DFT results

| Formula | Symmetry | System | Theory | Work function φ [eV] |
|---|---|---|---|---|
| Y2CuAl3(10-10) surface | P63/mmc | film thickness 4.8 Å | HSE06 | 3.14 |
| YNi2Zn4(001) surface | P42/mnm | film thickness 4.0 Å | optPBE-vdW | 4.28 |
| Ni2CuAl4(11-20) surface | R3m | film thickness 4.1 Å | HSE06 | 4.33 |
| CaY2Zn2(101) surface | P4/mbm | film thickness 11.8 Å | r2SCAN+rVV10 | 3.13 |
| Y3PSb2(100) surface | I4/mmm | film thickness 6.3 Å | r2SCAN | 3.90 |
| LaPtGe3(100) surface | P2/m | film thickness 12.7 Å | HISS | 4.23 |
| marcasite-type NiSe2 | Pnnm | (001) surface, 7.3 Å film | PBEsol | 4.85 |
| SrLaAgIn(110) surface | F-43m | film thickness 5.5 Å | vdW-DF | 2.13 |